Simulation summary

## Ag2CuAl5 (Cmmm), -2.25% biaxial strain parallel to (010)
DFT-LDA results
density of states within about 0.2 eV of the Fermi level: 0.334 states/eV per atom

## La2Y3LuO9 (P3m1), uniaxial strain ∥ [0001]: -1.2%
GGA-PBEsol results
volume: 13.9 Å³ per atom

## AgCo4Ni3 (P3m1)
r2SCAN meta-GGA results
density: 9.368 g/cm³
mean distance to the nearest neighbour: 2.461 Å
lattice constant a: 2.538 Å
lattice constant c: 16.52 Å
mean distance from the Ag site to its 12 nearest neighbours: 2.645 Å

## Ti2ZrMoC4 (C2/m)
GGA-PBEsol results
calculated band gap: 0.00 eV

## ZrNbSi (P-62m)
GGA-PBEsol results
formation energy: -0.72 eV per atom

## Ni2Pt7 (Fmmm)
r2SCAN meta-GGA results
remark: doubtful
bulk modulus: 252 GPa

## Fe3In4 (C2/m)
GGA-PBEsol results
formation energy: 0.20 eV per atom

## C16H20S2 (P-1)
r²SCAN+D3(BJ) results
volume: 9.1 Å³ per atom

## MnPt4Pd3 (I4/mmm)
MACE-MPA-0 (machine-learned potential) results
formation energy: -0.20 eV per atom

## CoAgSn2 (P-3m1), using the CoCuSn2 cell parameters
GGA-PBEsol results
density of states within about 0.2 eV of the Fermi level: 0.543 states/eV per atom
mean Fermi velocity: 6.383 10⁵ m/s

## TaW5 (C2/m)
HSE06 hybrid DFT results
volume: 16.1 Å³ per atom

## CrRh2Se4 (C2/m), spins up-up-down
TM results
magnetic moment: 0.16 μB per atom